| Crystal | System | Theory | Remark | Breaking Mo-N bond distance at the TS [angstrom] | Magnitude of the imaginary vibrational wavenumber at the saddle point, slab kept rigid [cm-1] | Transition-state net Bader charge of the adsorbate [e] | ZPE correction to the forward barrier [eV] |
|---|---|---|---|---|---|---|---|
| Mo((CH3)3CN)2(N(CH3)2)2* dissociating to Mo((CH3)3CN)2(N(CH3)2)* + N(CH3)2* on Mo(321) with θ(Si) = 5.4 nm⁻² | surface cell area 1.67 nm² | rev-vdW-DF2 | - | 2.96 | 63 | -1.93 | -0.04 |
| reaction Mo(N(CH3)2)4* → Mo(N(CH3)2)3* + N(CH3)2* on Si-terminated tetragonal MoSi2(112) precovered with 4.8 CH3 per nm² | surface cell area 1.65 nm² | rev-vdW-DF2 | the surface itself rearranges; the layer rearranges into a higher form than its reference, and a lower one may exist; DFT didn't follow the whole path | 3.14 | 106 | -0.10 | 0.07 |